DFT results

HSE06 at r²SCAN's lattice gives a substitutional C dopant complexed with interstitial H in Si-I (defect charge 0, point group C3v) a d(C–H) at the defect (64-atom host supercell, 1 k-point) of 1.117 angstrom. r²SCAN+rVV10 predicts that a C atom (bonded to 3 H and C) of intact adsorbed BuSH on bare Ru(0001) slab (coverage = 0.99/nm2) (remark: at best metastable, as a reacted form is lower) has a r(C-H) of 1.09 angstrom, a d(C–C) of 1.52 angstrom and a height above the topmost non-hydrogen atom of the adsorbate-free surface of 4.1 angstrom. r²SCAN+rVV10 predicts that a C atom (in C9H17N2Zr; bonded to H, 2 C and Zr; one of 5 alike) of the adsorbed product of the step N-H* + ZrCp(NMe2)3 → N-Zr(C5H5)(NMe2)2* + HNMe2 on β-Si3N4(0001) with 6.0 NH2 and 6.0 NH per nm² (coverage 0.67 per nm²) (remark: the product may have lower forms) has a r(C-H) of 1.08 angstrom, a d(C–C) of 1.41 angstrom, a r(C-Zr) of 2.54 angstrom and a height above the topmost non-hydrogen atom of the adsorbate-free surface of 3.7 angstrom. r²SCAN+rVV10 predicts that a C atom (bonded to 2 H, O and C; one of 4 alike) of intact adsorbed Hf(OEt)4 on hydroxylated α-Al2O3(0001) surface with 15.3 bridging OH groups per nm² (coverage = 0.73/nm2) has a r(C-H) of 1.10 angstrom, a r(C-O) of 1.41 angstrom, a d(C–C) of 1.52 angstrom and a height above the topmost non-hydrogen atom of the adsorbate-free surface of 3.1 angstrom.